First-principles data

According to PBE, SmCr4Si (Cmmm) has a formation energy of 0.1 eV per atom.

According to PBE+U, LiV4Cd3O12 (R-3) has a formation energy of -2.1 eV per atom.

According to PET-OMat-S (machine-learned potential), Ca2SnPBr3 (P4/mmm) has a formation energy of -1.4 eV per atom.

At the PBE level, InB3Sb4 (R3m) shows a formation energy of 0.4 eV per atom.

At the LDA level, La2In (P63/mmc) (remark: doubtful: it includes the strain energy of another functional's geometry) shows a formation energy of -0.4 eV per atom.

According to PBEsol, 6H-silicon carbide (initially P63mc, polymorph 2) (remark: doubtful: it includes the strain energy of another functional's geometry) has a formation energy of -0.3 eV per atom. When it is measured, the formation enthalpy is -65.2 kJ/mol (6H, 298 K).

According to LDA, InB5N3P3 (Amm2) (remark: doubtful: it includes the strain energy of another functional's geometry) has a formation energy of -0.1 eV per atom.

According to PBEsol, Ba2SbNbS6 (P-3m1) has a formation energy of -1.2 eV per atom.

According to SCAN, AlGaNSb (Pc) (remark: doubtful: it includes the strain energy of another functional's geometry) has a formation energy of -0.3 eV per atom.

At the PET-OMat-S (machine-learned potential) level, Ti4Nb4C5 (Cm) shows a formation energy of -0.7 eV per atom.

At the TPSS level, TiReFeIr (P4mm) (remark: doubtful: it includes the strain energy of another functional's geometry) shows a formation energy of -0.1 eV per atom.

At the r²SCAN level, In3AlN3As (P3m1) shows a formation energy of -0.2 eV per atom.